formula & space group & method & result \\
\hline
monoclinic C4H12N6 & P21/c & r²SCAN+rVV10 & electron effective mass along b 1.1 m_e; electron effective mass in a direction tilted 13 degrees from the a axis 1.6 m_e; electron m* at 13° relative to the a–b plane normal 4.4 m_e \\
orthorhombic KCuPuTe3 & Cmcm & r²SCAN+rVV10 & potassium electric field gradient (V_zz) 0.29 ×10²¹ V/m²; (V_xx − V_yy)/V_zz at the K site 0.26; absolute value of the nuclear quadrupole coupling constant of potassium 0.429 MHz; highest-frequency K NQR line 0.217 MHz; copper electric field gradient (V_zz) -0.11 ×10²¹ V/m²; (V_xx − V_yy)/V_zz at the Cu site 0.06 \\
monoclinic CdAl4O7 & C2/c & r2SCAN & ratio of bulk to shear moduli (K/G) 2.81; compressional wave velocity 7.39 km/s; transverse elastic wave velocity v_t 3.63 km/s; v_m 4.08 km/s; θ_D 528 K; amorphous limit of the lattice thermal conductivity 1.5 W/m·K \\
tetragonal Cu2GaSnTe4 & I-42m & r²SCAN+rVV10 & intraband plasma frequency 2.34 eV; Fermi-surface rms average of v_F 4.34 ×10⁵ m/s; λ × ρ_0 40.5 ×10⁻¹⁶ Ω m²; lowest Drude plasma frequency 0.95 eV; largest principal plasma frequency 2.78 eV; best-axis ρλ 29.2 ×10⁻¹⁶ Ω m² \\
rhombohedral BaPtF6 & R-3m & r²SCAN shifted to the HSE06 gap & n_o(589 nm) 1.66; real part of the refractive index for E ∥ c at 589 nm 1.71 \\
orthorhombic Y2MoTe3O12 & Pnma & r²SCAN+rVV10 & formation energy relative to the convex hull 0.0 meV per atom; crystal binding energy relative to isolated atoms 5.38 eV atom⁻¹; mass density 5.64 g/cm^3; spin-orbit-corrected formation energy per atom -2.239 eV atom⁻¹ \\
tetragonal KSb4F13 & I4/m & r²SCAN+rVV10 & pressure derivative of the band gap -61.3 meV/GPa; computed dE_g/d ln V 1.53 eV; computed slope of the minimum direct gap vs. ln(V/V_0) 1.69 eV; bulk modulus of elasticity 25.0 GPa \\
NaSn2SbCl8 & P2/m & r²SCAN+rVV10 & effective mass of electrons 0.74 m_e \\